| Crystal | Space group | Case | Functional | Remark | Result |
|---|---|---|---|---|---|
| a-HfO2/a-SiO2 stack | - | O atom (bonded to 2 Si at 1.71 to 1.72 Å and 1 Hf at 2.32 Å; 6.2 Å from the defect's centre; 1.4 Å into the amorphous SiO2 from the interface) at interstitial H (charge +1; 1.3 Å into the amorphous HfO2 from the interface) in a stack | HSE06 ΔSCF | atoms' shifts narrowly missed their lab check; one small model of the interface; includes a wider rearrangement of the stack | ΔBE (O 1s, same atom, with defect minus without) 0.30 eV |
| Ruddlesden-Popper Sr5Ti4O13 with 1 Al and 1 Nb substituting for Ti per 2 formula units | - | lowest-energy configuration located, stress-free cell, space-group symmetry C2, ideal RP axes chosen with a ≤ b | DFT (LDA) | the same calculation in r2SCAN+rVV10 missed its lab check | wavenumber of the soft transverse optical phonon polarised along a 97 1/cm; soft TO mode frequency for E ∥ b 95 1/cm; frequency of the soft mode polarized along c 175 1/cm; soft-mode dielectric strength normalised to the sum over all polar phonons (E ∥ a) 0.19; fraction of the b-axis ionic permittivity due to the soft mode 0.21; Δε_soft/ε_ion along c 0.22 |
| bare AlN(10-10) surface | - | reaction TiCl4 → TiCl3* + Cl* (dissociative adsorption), 0.93 nm² slab cell | r2SCAN+rVV10 | other bonds change too; the saddle covers only part of the step | ΔZPE‡ from the initial state of the path -0.01 eV; difference in zero-point energy between the transition state and the separated reactants 0.01 eV |
| Mn diffusion along the Σ7 (21-30)[0001] symmetric tilt grain boundary in hcp Ru | - | - | RPBE | the same calculation in r2SCAN missed its lab check | migration barrier of the Mn_Ru–V_Ru complex in the [0001] direction 1.40 eV; migration barrier of the Mn_Ru–V_Ru complex in the [4-510] direction 2.15 eV; activation energy for migration of the Mn interstitial or interstitialcy along [0001] 1.33 eV |
| zinc-blende BAs | - | Sc dopant on a B site (Sc(B)), spin magnetic moments of 1 and 0 μB in charge states +1 and 0, respectively | DFT (r2SCAN) | it has rearranged away from the named sites; one charge would lose its carrier to a band; such energies were too low in their lab check | E_em^vert (e⁻ capture, initial q = +1) 1.08 eV; E_opt (vertical), hole photoionization to the valence band from charge +1 0.30 eV |
| LaF3(0001) | - | ligand transfer F* + CCl4 → Cl* + CFCl3, which hands Cl to a top La atom (originally bonded to 9 F), 1.33 nm² cell | RPBE//r2SCAN+rVV10 | not checked against measurements; other bonds change too | ΔE_rxn (separated reactants → separated products) -0.16 eV; reaction energy with products still adsorbed, relative to the separated reactants 0.10 eV; desorption energy (E_des) of the gas-phase product -0.26 eV |
| Al8SbAs7 | F-43m, no. 216 | F interstitial (F(i)), ordered alloy, chemical potentials referenced to the elemental phases | hybrid DFT (HSE06) | a lower state may be missing; not checked against measurements | energy of defect formation with the Fermi level at the gap centre -3.09 eV; stable charge state q at midgap E_F -1 e; formation energy at the VBM for charge state +1 -2.69 eV; formation energy at the VBM for charge state 0 -2.53 eV; formation energy at the VBM for charge state -1 -2.26 eV |
| the reaction Al(CH3)2Cl* → Al(CH3)Cl* + CH3* on Al-terminated θ-CuAl2(001) precovered with 2.2 Me-amd per nm² | - | 1.83 nm² cell, Me-amd: N,N'-dimethylacetamidinate | rev-vdW-DF2 | this method missed its lab check on clean surfaces' barriers; the layer has a lower arrangement that the search missed; the barrier may be too high, as the path starts above the reactants' lowest state; counts from the reactant's rearranged layer; the top may be too high, as its layer is in a higher form than the reactant's; the clean surface's cell may differ in width | ΔE_TS relative to the clean surface (gas-phase reference for both) 0.49 eV |
| Ge(SiH3)(OH)2–SiH3 + H2O (aqueous Ge–Si cleavage, SiGe cluster model) | - | associative mechanism, in pure water, 4 extra water molecules treated explicitly | PBE0-D3(BJ)/SMD//B3LYP-D4 | this method missed its lab check; ωB97M-V's barriers for Ge and SiGe are far above those from measured etch rates | free energy of activation ΔG_act (25 °C, max. rise from reactants or any prior minimum) 144.8 kJ mol⁻¹; base-10 logarithm of the per-bond Eyring rate (s⁻¹) in neat water at 25 °C -12.6 |
| hydroxylated α-Al2O3(0001) slab carrying 15.3 bridging OH groups per square nanometre | - | reaction O-H* + O-Si(OH)3* → (O)2Si(OH)2* + H2O (condensation; following O-H* + SiCl4 → O-SiCl3* + HCl and then O-SiCl3* + H2O → O-SiCl2(OH)* + HCl and then O-SiCl2(OH)* + H2O → O-SiCl(OH)2* + HCl and then O-SiCl(OH)2* + H2O → O-Si(OH)3* + HCl; the grafted Si is bonded to one O of the surface), periodic cell with a 1.37 nm² cross section | transition-state theory on HSE06-D3(BJ)//r2SCAN+rVV10 | not checked against measurements | base-10 logarithm of the rate constant in s⁻¹ for crossing the activation barrier at 100 °C -4.4; base-10 logarithm of the rate constant in s⁻¹ for crossing the activation barrier at 200 °C -0.7; base-10 logarithm of the rate constant in s⁻¹ for crossing the activation barrier at 300 °C 1.7; base-10 logarithm of the rate constant in s⁻¹ for crossing the activation barrier at 400 °C 3.4 |
| sphalerite-structure AlN:(Li,Si) with 8.33 at.% Li and 16.7 at.% Si relative to all cations | - | zero external stress, random alloy modelled by one Al36Si8Li4N48 SQS | DFT (r2SCAN) | not checked against measurements | relative energy with respect to the wurtzite phase 86.5 meV per formula unit |
| C lattice diffusion in face-centred cubic Cu | - | - | DFT-PBEsol | the same calculation in r2SCAN missed its lab check | activation energy for diffusion (including any defect formation energy) 1.20 eV |
| W2C | P-31m, no. 162 | one O atom captured by the C monovacancy, lowest-energy C site, O coordinated by 4 W and 2 C | DFT (r2SCAN) | - | lowest of the three local vibrational mode energies of O (host atoms fixed) 72 meV; second-lowest of the three local vibrational mode energies of O (host atoms fixed) 74 meV; highest of the three localised-mode energies of oxygen (frozen host) 89 meV |
| a-InGaZnO (In:Ga:Zn = 2:3:1) | - | In atom (bonded to 5 O at 2.06 to 2.32 Å), sample 8, generated by quenching, no defect introduced | r2SCAN with semicore states | such values missed their lab check, which had only other elements; a learned potential made the glass; the sign means little, as η is near 1 | ¹¹⁵In quadrupolar coupling constant C_Q -191 MHz |
| Mo Σ7 (321)[-111] symmetric tilt GB (bcc) containing Ca | - | one solute per 0.93 nm² of boundary area | DFT (r2SCAN) | not checked against measurements | surface segregation energy from a substitutional site in bulk Mo, solute at its most stable site on either fracture surface (negative if bound) -4.47 eV |
| Ge | - | substitutional Cu (Cu(Ge)), at the measured lattice, charge 0, spin 1/2, about Cs symmetry, nucleus: Cu with 4 Ge at 2.30 to 2.38 Å, part of the defect and with the most spin | PBEsol on HSE06 geometries | transition-metal guests' couplings missed their lab check; probably depends on the cell's size; sensitive to the k-mesh; much of the isotropic part may be the PAW potential's error; rough, as it's sensitive to the k-mesh; the orbital term is left out, and may be large | isotropic ⁶³Cu HFCC -8.33 MHz |
| rutile TiO2 | P42/mnm | Mo on Ti's site, charge 0, spin 1, about C2h symmetry, nucleus: Ti with 6 O at 1.93 to 1.98 Å, 3.58 Å from the atom with the most spin, mean of 2 alike | PBEsol on HSE06 geometries | not checked against measurements | C_Q(⁴⁷Ti) -10.8 MHz |
| Mo(110)/a-Al2O3/Mo(110) MIM structure with 6.2 added oxygen atoms per nm² | - | interstitial C (in the electrode's outer plane; nearest its centre are C at 0.0 Å, Mo at 2.0 Å and Mo at 2.0 Å) in a stack | PBEsol on r2SCAN geometries | atoms' shifts narrowly missed their lab check; one small model of the interface; the stack has a lower, rebuilt form; includes a wider rearrangement of the stack | initial-state Al 2p binding energy shift due to the defect, for a single atom 3.4 Å from the defect centre -0.26 eV; defect-induced Mo 3d core-level binding energy shift (initial-state approximation, mean of 2 atoms at 3.5 Å from the defect centre) -0.01 eV; defect-induced initial-state Mo 3d binding-energy shift for one atom 3.6 Å from the defect center (lower-valued of 2 site types at that distance) -0.09 eV; defect-induced Mo 3d core-level binding energy shift (initial-state approximation, single atom at 3.6 Å from the defect centre, higher-valued of 2 groups there) 0.03 eV; initial-state O 1s binding energy shift due to the defect, for a single atom 3.6 Å from the defect centre -0.92 eV; initial-state Al 2p binding energy shift due to the defect, for a single atom 3.8 Å from the defect centre -0.48 eV |
| monoclinic HfO2 | P21/c | Ba on Hf's site next to Ta on Hf's site, net spin 1 μB at charge 0 and 0 μB at charge -1, in a metastable form at charge -1 | hybrid DFT (HSE06) | one charge is never the lowest (negative U); such barriers missed their lab check, and real ones can be far lower | classical activation energy for electron capture at charge 0, from the CC diagram 0.99 eV; non-radiative electron-capture barrier by Marcus theory, starting from charge state 0 1.48 eV |
| fluorinated wurtzite ZnO (10-10) surface with an F coverage of 11.9 nm⁻² | - | ligand transfer F* + SiBr(CH3)3 → Br* + SiF(CH3)3, which hands Br to a top Zn atom (originally bonded to 4 F and 1 O), lateral cell area of 1.34 nm² | ωB97M-V//r2SCAN+rVV10 | not checked against measurements; the surface is metastable, as it has a lower form | pre-reaction adsorption energy, negative for a bound state -0.72 eV; ΔE_rxn (separated reactants → separated products) -1.11 eV; reaction energy with products still adsorbed, relative to the separated reactants -1.32 eV; desorption energy (E_des) of the gas-phase product 0.21 eV |
| m-ZrO2 | - | Ge–Sc defect pair (Ge(Zr)–Sc(Zr)), charge state -1 | DFT (r2SCAN) | - | Bader charge of one Zr atom 4.0 Å from the defect center 2.66 e; Bader charge of one O atom 4.1 Å from the defect center -1.36 e; Bader charge of one Zr atom 4.3 Å from the defect center 2.66 e |
| a-InGaZnO (In:Ga:Zn = 2:1:3) | - | O atom (bonded to 3 In and 1 Zn at 2.02 to 2.24 Å), sample 4, generated by quenching, no defect introduced | r2SCAN with semicore states | such values missed their lab check; a learned potential made the glass | ¹⁷O quadrupole coupling constant (C_Q) 2.15 MHz |
| bare GaN(10-10) | - | reaction Si2Cl6 → SiCl3* + SiCl3* (dissociative adsorption; SiCl3 = trichlorosilyl), periodic cell with a 0.99 nm² cross section | r2SCAN+rVV10 | - | final-state Si–N bond length (new bond) 1.70 Å; final-state Si–Ga bond length (new bond) 2.59 Å |
| a free-standing (100) film of 6 cation layers cut from polar orthorhombic (Pca21) Hf0.5Zr0.5O2 | - | polar axis c, Hf and Zr in alternate planes, with 1 × (O replaced by 2 Cl) on each face per 26 Å² cell | HSE06 on r2SCAN+rVV10 geometries | not checked against measurements; the bare film is only metastable | formation energy of the Cl-substituted slab from the clean slab and HCl with loss of H2O, per O replaced by 2 Cl (negative if favourable) -0.688 eV; ΔIP vs. bare film (bulk VBM reference, mean of both surfaces) 0.68 eV |
| amorphous In2O3 (a-In2O3) | - | In atom (neighbours O at 2.08, 2.08, 2.12, 2.18 and 2.18 Å; nearest metal In at 3.24 Å; 2.55 Å from the defect) at interstitial H (charge +1; as a hydroxyl; nearest metals In at 2.5 Å, In at 2.6 Å, In at 2.7 Å, In at 2.8 Å and In at 3.0 Å) | LAK on r2SCAN geometries | such values missed their lab check, which had only other elements; a learned potential made the glass | ¹¹⁵In quadrupolar coupling constant C_Q -199 MHz; asymmetry parameter of the nuclear quadrupole interaction 0.81 |
| GaAs | - | W interstitial (W(i)), spin magnetic moments of 1 and 0 μB in charge states +1 and 0, respectively | HISS | such values missed their lab check | ΔE_rel at q = +1, initial geometry q = 0 0.19 eV; Huang–Rhys S of the final charge state +1 after a vertical transition at the geometry of charge state 0 14; 1D effective phonon energy ħΩ, charge +1, +1/0 CCD 13 meV; ΔE_rel at q = 0, initial geometry q = +1 0.18 eV; Huang–Rhys S of the final charge state 0 after a vertical transition at the geometry of charge state +1 12; 1D effective phonon energy ħΩ, charge 0, +1/0 CCD 15 meV |
| gas-phase dissociative electron attachment e⁻ + InCpCl2 → InCl2⁻ + Cp | - | - | CCSD(T)//ωB97X-D3(BJ) | not checked against measurements | reaction threshold energy from thermochemistry at 0 K -1.08 eV |
| a-GaZnO (Ga:Zn = 1:5) | - | O atom (bonded to 4 Zn; 2.82 Å from the defect) at an O vacancy holding one H (charge -1; as H on metal; the missing O was bonded to 4 Zn; nearest metals Zn at 1.6 Å, Zn at 1.8 Å, Zn at 1.8 Å, Zn at 2.5 Å and Zn at 3.4 Å) | LAK on r2SCAN geometries | such values missed their lab check; a learned potential made the glass; metals trap two of the electrons, and in HSE06 such forms are almost never as stable as charge +1 | ¹⁷O quadrupole coupling constant (C_Q) -2.96 MHz |
| amorphous In-Ga-Zn oxide (In:Ga:Zn = 1:1:4) | - | Zn atom (bonded to 4 O at 1.93 to 1.98 Å), defect-free, quenched sample 5 | r2SCAN with semicore states | such values missed their lab check; a learned potential made the glass | electric quadrupole interaction constant C_Q(⁶⁷Zn) -18.1 MHz |
| a-InGaZnO (In:Ga:Zn = 1:3:6) | - | O atom (neighbours Ga at 1.83 Å (which has 4 O), Ga at 1.89 Å (4 O), In at 2.25 Å (6 O)), sample 5, generated by quenching, no defect introduced | DFT (r2SCAN) | not checked against measurements; a learned potential made the glass | initial-state ΔBE(O 1s) vs. the O mean in the defect-free film 0.23 eV |
| TaB2 | P6/mmm, no. 191 | Mo interstitial (Mo(i)) | PBEsol on r2SCAN geometries | not checked against measurements; it pushes an atom of B off its site | solution energy of Mo relative to bulk Mo 9.62 eV |
| NiAl | Pm-3m | under a constant hydrostatic pressure of 4 GPa, in shear on (110) along [001], other stresses relaxed, stress and strain counted from the hydrostatic state | DFT (r2SCAN) | past the first instability in r2SCAN | d(Ni–Al) of the most stretched bond at shear strain γ = 21% 2.784 Å; d(Ni–Al) of the most stretched bond at shear strain γ = 24.5% 2.847 Å; d(Ni–Al) of the most stretched bond at shear strain γ = 28% 2.910 Å; d(Ni–Al) of the most stretched bond at shear strain γ = 31.5% 2.973 Å |